DFT results

| crystal | symmetry | case | observed | theory | result |
|---|---|---|---|---|---|
| Bi1 La3 Se6 | Pnnm, #58 | - | - | r²SCAN+rVV10 | mass density 6.52 g cm⁻³; formation energy with respect to competing phases 7 meV per atom; cohesive energy 5.01 eV atom⁻¹ |
| alpha-sodium hydroxide | - | - | density = 2.03 g/cm³, cohesive energy = 999.75 kJ/mol (enthalpy of atomisation at 298.15 K) | r²SCAN+rVV10 | mass density 2.17 g cm⁻³; formation energy with respect to competing phases 12 meV per atom; cohesive energy 3.56 eV atom⁻¹ |
| wurtsalt ZnZrN$_{2}$ | - | - | - | r²SCAN+rVV10 | mass density 6.27 g cm⁻³; formation energy with respect to competing phases -53 meV per atom; cohesive energy 5.48 eV atom⁻¹ |
| Mn6AlGe | Cmmm | - | - | DFT (r2SCAN) | mass density 6.81 g cm⁻³; formation energy with respect to competing phases -6 meV per atom; cohesive energy 3.53 eV atom⁻¹; electronic density of states at the Fermi level N(E$_{F}$) 0.45 per eV per atom |
| Zr16Ta8AgC16 | P-1 | no spin | - | DFT (r2SCAN) | mass density 8.74 g cm⁻³; cohesive energy 7.53 eV atom⁻¹; electronic density of states at the Fermi level N(E$_{F}$) 0.276 per eV per atom |
| rock salt zirconium nitride | - | - | density = 7.34 g/cm³ (rock-salt (B1), theoretical density from lattice constant), cohesive energy = 7.48 eV per atom (NaCl type) | r²SCAN+rVV10 | mass density 7.29 g cm⁻³; cohesive energy 7.41 eV atom⁻¹; electronic density of states at the Fermi level N(E$_{F}$) 0.322 per eV per atom |
| As1 Se4 Te1 | C2/m, #12 | - | - | r²SCAN+rVV10 | mass density 5.72 g cm⁻³; formation energy with respect to competing phases 68 meV per atom; cohesive energy 2.71 eV atom⁻¹; electronic density of states at the Fermi level N(E$_{F}$) 0.45 per eV per atom |
| orthorhombic bismuth metasilicate | Cmc2$_{1}$, #36 | - | - | DFT (r2SCAN) | mass density 7.82 g cm⁻³; formation energy with respect to competing phases 11 meV per atom; cohesive energy 4.91 eV atom⁻¹ |
| Al1 Mg31 P32 Ru32 | Cm, #8 | - | - | DFT (r2SCAN) | mass density 5.95 g cm⁻³; formation energy with respect to competing phases 11 meV per atom; cohesive energy 4.51 eV atom⁻¹; electronic density of states at the Fermi level N(E$_{F}$) 0.40 per eV per atom |
| PrIO5 | C2/c | - | - | DFT (r2SCAN) | mass density 5.53 g cm⁻³; formation energy with respect to competing phases 58 meV per atom |
| Al1 Fe3 Si2 | P4/mmm, #123 | - | - | DFT (r2SCAN) | mass density 6.58 g cm⁻³; formation energy with respect to competing phases 18 meV per atom; cohesive energy 4.76 eV atom⁻¹; electronic density of states at the Fermi level N(E$_{F}$) 0.51 per eV per atom |
| melilite-type Gd$_{2}$Be$_{2}$GeO$_{7}$ | - | - | - | DFT (r2SCAN) | mass density 6.37 g cm⁻³; formation energy with respect to competing phases -28 meV per atom; cohesive energy 6.34 eV atom⁻¹ |
| In2AlP3 | I-4m2 | - | - | r²SCAN+rVV10 | mass density 4.09 g cm⁻³; formation energy with respect to competing phases 14 meV per atom; cohesive energy 3.74 eV atom⁻¹ |
| Ni11Ge2Se4 | P-4m2 | - | - | r²SCAN+rVV10 | mass density 7.82 g cm⁻³; formation energy with respect to competing phases 46 meV per atom; cohesive energy 4.56 eV atom⁻¹; electronic density of states at the Fermi level N(E$_{F}$) 0.51 per eV per atom |
| yttrium chromite | Pnma, #62 | - | density = 5780 kg/m³, or 5.78 g/cm³ | DFT (r2SCAN) | mass density 5.75 g cm⁻³; formation energy with respect to competing phases -58 meV per atom; cohesive energy 6.44 eV atom⁻¹ |
| Ag1 Cl4 Na1 | P2$_{1}$/c, #14 | - | - | r²SCAN+rVV10 | mass density 3.13 g cm⁻³; formation energy with respect to competing phases 17 meV per atom; cohesive energy 2.61 eV atom⁻¹ |
| Au1 Bi15 Lu16 O48 | P1, #1 | non-spin-polarized | - | DFT (r2SCAN) | mass density 9.46 g cm⁻³; cohesive energy 5.52 eV atom⁻¹ |
| In1 Lu23 O48 Sr12 | Cm, #8 | - | - | DFT (r2SCAN) | mass density 8.38 g cm⁻³; formation energy with respect to competing phases 35 meV per atom; cohesive energy 6.63 eV atom⁻¹ |
| Zn3BeS4 | I-42m | - | - | r²SCAN+rVV10 | mass density 3.85 g cm⁻³; formation energy with respect to competing phases 10 meV per atom; cohesive energy 3.68 eV atom⁻¹ |
| Ba2SiSe2S2 | P21/m | - | - | r²SCAN+rVV10 | mass density 4.39 g cm⁻³; formation energy with respect to competing phases -16 meV per atom; cohesive energy 4.81 eV atom⁻¹ |
| Ge6 Hf5 Sc5 | Amm2, #38 | - | - | r²SCAN+rVV10 | mass density 8.31 g cm⁻³; formation energy with respect to competing phases 33 meV per atom; cohesive energy 5.75 eV atom⁻¹; electronic density of states at the Fermi level N(E$_{F}$) 0.70 per eV per atom |
| Co1 Ni1 Zr4 | I422, #97 | - | - | DFT (r2SCAN) | mass density 7.33 g cm⁻³; formation energy with respect to competing phases 32 meV per atom; cohesive energy 5.58 eV atom⁻¹; electronic density of states at the Fermi level N(E$_{F}$) 1.02 per eV per atom |
| TaNbO4 | I41 | - | - | DFT (r2SCAN) | mass density 7.95 g cm⁻³; formation energy with respect to competing phases 37 meV per atom; cohesive energy 7.14 eV atom⁻¹ |
| Hg2 In1 Sb5 | Cm, #8 | - | - | DFT (r2SCAN) | mass density 7.73 g cm⁻³; formation energy with respect to competing phases 201 meV per atom; cohesive energy 1.87 eV atom⁻¹; electronic density of states at the Fermi level N(E$_{F}$) 0.52 per eV per atom |